The reaction [C2H3O2]* + WCl5 → Cl* + [C2H3O2]WCl4 at a full inhibitor layer of acetic acid (bound by AcOH + NH2* → C2H3O2* + NH3; 4.3 per nm²), less one molecule per cell, on a-Si3N4 with 4.3 NH2/nm² and 4.3 NH/nm² (1.16 nm² cell) was studied in optB88-vdW//r²SCAN+rVV10 (remark: not checked against measurements; its edge-sharing tetrahedra may be unusually reactive; one patch of a glass that a learned potential made; the slab has a lower form), where its ΔE_TS (vs. separated reactants) equals 0.54 eV, its barrier height measured from the adsorbed state equals 1.87 eV, its ΔE_rxn (separated reactants → adsorbed products) equals -0.72 eV and its ΔE_rxn (separated reactants → separated products) equals -0.16 eV.

The reaction Hf(NMe2)4 → HfC8H24N4(H)* (in which the surface's O-H bond parts, with what it took from the surface in brackets; Hf(NMe2)4 = tetrakis(dimethylamido)hafnium) at a full inhibitor layer of hexanethiol (bound by HexSH + OH* → C6H13S* + H2O; 4.2 per nm²), less one molecule per cell, on amorphous HfO2 with 6.7 OH per 100 Å² of surface (1.19 nm² cell) was studied in ωB97M-V//r²SCAN+rVV10 (remark: not checked against measurements; from a constrained structure, not a true saddle; one patch of a glass that a learned potential made; the reference layer relaxed to a lower form; the top may be a constrained point on the way into the layer), where its ΔE_TS (vs. separated reactants) equals -0.50 eV and its transition-state energy difference between the inhibited and uninhibited surfaces (inhibited − uninhibited, each at its best site) equals 2.14 eV.

The reaction O-[C4H12NSi]* + AlMe3 → O-AlMe2* + [C4H12NSi]Me (AlMe3 = trimethylaluminium) at a full inhibitor layer of bis(dimethylamino)dimethylsilane (bound by SiMe2(NMe2)2 + H* → SiC4H12N* + C2H7N; 2.1 per nm²) on amorphous SiO2 with 4.1 OH per 100 Å² of surface (1.45 nm² cell) was studied in ωB97M-V//r²SCAN+rVV10 (remark: not checked against measurements; one patch of a glass that a learned potential made; the slab has a lower form), where its ΔE_TS (vs. separated reactants) equals 0.61 eV, its barrier height measured from the adsorbed state equals 1.91 eV and its ΔE_rxn (separated reactants → adsorbed products) equals -1.57 eV.

The reaction HexSH → C6H13S* + H* (by S-H scission; HexSH = hexanethiol) on amorphous Al2O3 with 7.2 OH per 100 Å² of surface (1.11 nm² cell) was studied in r²SCAN+rVV10 (remark: this method missed its lab check on barriers; one patch of a glass that a learned potential made; the slab has a lower form), where its ΔE_TS (vs. separated reactants) equals -0.39 eV.

Within rev-vdW-DF2//r²SCAN+rVV10, the reaction Mo(MeCp)(CO)2(NO) → O* + C8H7MoNO2* (Mo(MeCp)(CO)2(NO) = dicarbonyl(methylcyclopentadienyl)(nitrosyl)molybdenum) at a full inhibitor layer of acetylacetone (enol) (bound by Hacac → C5H7O2* + ½ H2; 2.7 per nm²) on bare W(110) (1.48 nm² cell) (remark: not checked against measurements; the top may be a constrained point on the way into the layer) is found to have a ΔE_TS (vs. separated reactants) of 0.48 eV.

The reaction Mo(NtBu)2(NMe2)2 → Mo(NtBu)2(NMe2)* + NMe2* (Mo(NtBu)2(NMe2)2 = bis(tert-butylimido)bis(dimethylamido)molybdenum) at a full inhibitor layer of acetylacetone (enol) (bound by Hacac → C5H7O2* + ½ H2; 3.3 per nm²), less one molecule per cell, on clean Mo(110) surface (1.54 nm² cell) was studied in rev-vdW-DF2//r²SCAN+rVV10 (remark: not checked against measurements), where its ΔE_TS (vs. separated reactants) equals 1.11 eV, its barrier height measured from the adsorbed state equals 1.90 eV and its transition-state energy difference between the inhibited and uninhibited surfaces (inhibited − uninhibited, each at its best site) equals 5.13 eV.

The reaction [C6H17N2Si]* + Ru(dmbd)(CO)3 → [C6H17N2Si]Ru(dmbd)(CO)2* + CO (Ru(dmbd)(CO)3 = tricarbonyl(2,3-dimethylbutadiene)ruthenium) at a full inhibitor layer of bis(dimethylamino)dimethylsilane (bound by SiMe2(NMe2)2 → SiC6H17N2* + ½ H2; 1.9 per nm²) on clean Ru(0001) surface (1.57 nm² cell) was studied in r²SCAN+rVV10 (remark: not checked against measurements; an unconfirmed saddle), where its ΔE_TS (vs. separated reactants) equals 1.05 eV and its barrier height measured from the adsorbed state equals 1.60 eV.

Within optB88-vdW//r²SCAN+rVV10, the reaction Hf(OtBu)4 → C16H35HfO4* + H* (by C-H scission; Hf(OtBu)4 = tetrakis(tert-butoxo)hafnium) at a full inhibitor layer of ethanol (bound by EtOH → C2H5O* + ½ H2; 4.7 per nm²), less one molecule per cell, on bare Cu(111) (1.48 nm² cell) (remark: not checked against measurements; the inhibitors move aside, over an unknown barrier) is found to have a ΔE_TS (vs. separated reactants) of 0.59 eV, a barrier height measured from the adsorbed state of 1.84 eV, a transition-state energy difference between the inhibited and uninhibited surfaces (inhibited − uninhibited, each at its best site) of 0.44 eV and a ΔE_rxn (separated reactants → adsorbed products) of -0.04 eV.

Within r²SCAN+rVV10, the reaction [C2H3O2]* + TiCl4 → Cl* + [C2H3O2]TiCl3* at a full inhibitor layer of acetic acid (bound by AcOH → C2H3O2* + ½ H2; 5.6 per nm²) on clean TiN(100) (1.78 nm² cell) (remark: not checked against measurements; an unconfirmed saddle) is found to have a ΔE_TS (vs. separated reactants) of -0.27 eV.

The reaction Si-Si + HF → Si-F + H-Si of one molecule with one Si-Si bond in glassy SiO_x at x = 1.75 (Si40O70 structural model) (at one 2.32 Å bond picked as typical, with the attacked Si bonded to 3 O and 1 Si, and the leaving Si to 3 O and 1 Si at angles of 104°, 114° and 115° to the bond) was studied in rev-vdW-DF2 on r²SCAN+rVV10 geometries (remark: barely checked against measurements; the glass is a bond-switching model; other bonds change too; probably about 0.2 eV too low, to judge by coupled cluster on molecules), where its energy of the transition state with respect to the separated reactants (free molecule and glass) equals 1.27 eV and its barrier to reaction from the molecule's energetically most favourable state beside the bond equals 1.72 eV.

The reaction N-H* + MoOF4 → N-MoF4(OH)* on AlN(0001) slab in which three of every four top aluminum atoms carry NH2 and the fourth carries NH3 (1.00 nm² cell) was studied in r²SCAN+rVV10 (remark: this method missed its lab check on barriers; a lower path may exist; other bonds change too; the polar slab has an unscreened field), where its ΔE_TS (vs. separated reactants) equals -0.34 eV.

Within rev-vdW-DF2//r²SCAN+rVV10, the reaction Mo(PhEt)2 → Mo(PhEt)* + PhEt (with further changes of bonds; Mo(PhEt)2 = bis(ethylbenzene)molybdenum) on Si(100)-(2×1) with H-Si-Si-H surface dimers (one H per dimer atom) (1.18 nm² cell) (remark: r2SCAN+rVV10 missed its lab check on barriers; a lower path may exist; a structure isn't fully relaxed; from a constrained structure, not a true saddle) is found to have a ΔE_TS (vs. separated reactants) of 1.40 eV.

The reaction Ru(EtCp)2 → C14H17Ru* + H* (by C-H scission; Ru(EtCp)2 = bis(ethylcyclopentadienyl)ruthenium) at a full inhibitor layer of acetic acid (bound by AcOH → C2H3O2* + ½ H2; 6.8 per nm²) on clean Co(0001) surface (1.47 nm² cell) was studied in optB88-vdW//r²SCAN+rVV10 (remark: not checked against measurements; an unconfirmed saddle; the inhibitors move aside, over an unknown barrier), where its ΔE_TS (vs. separated reactants) equals 1.29 eV, its barrier height measured from the adsorbed state equals 2.09 eV and its transition-state energy difference between the inhibited and uninhibited surfaces (inhibited − uninhibited, each at its best site) equals 1.74 eV.

The reaction Si-O + H2O → Si-OH + H-O of one molecule with one Si-O bond in Hf2Si2O5N2 glass (at one 1.62 Å bond picked for a low transition state and for a low product, with the attacked Si bonded to 3 O and 1 N, and the leaving O to 2 Si at an angle of 132° to the bond) was studied in r²SCAN on r²SCAN+rVV10 geometries (remark: barely checked against measurements; a learned potential made the glass; other bonds change too; probably about 0.2 eV too low, to judge by coupled cluster on molecules; the search is unsure in glasses with a metal; includes a lasting rearrangement of the glass), where its energy of the transition state with respect to the separated reactants (free molecule and glass) equals 0.48 eV.

The reaction O-[C6H11]* + MoO2Cl2 → O-MoO2Cl* + [C6H11]Cl at a full inhibitor layer of 3-hexyne (bound by hexyne + H* → C6H11*; 2.7 per nm²), less one molecule per cell, on amorphous MoO3 with 4.1 OH per nm² (a model of molybdenum's native oxide) (1.46 nm² cell) was studied in r²SCAN+rVV10 (remark: not checked against measurements; an unconfirmed saddle; one patch of a glass that a learned potential made), where its ΔE_TS (vs. separated reactants) equals 1.29 eV and its barrier height measured from the adsorbed state equals 2.01 eV.

The reaction Si-H + H2S → Si-SH + H2 of one molecule with one Si-H bond in Si44N62H26 supercell representing amorphous SiN:H with 20 at% H (at one 1.48 Å bond picked as typical, with the attacked Si bonded to 1 H and 3 N, and the leaving H to 1 Si) was studied in rev-vdW-DF2 on r²SCAN+rVV10 geometries (remark: barely checked against measurements; the glass is a bond-switching model; probably about 0.2 eV too low, to judge by coupled cluster on molecules), where its energy of the transition state with respect to the separated reactants (free molecule and glass) equals 1.90 eV and its barrier to reaction from the molecule's energetically most favourable state beside the bond equals 1.31 eV.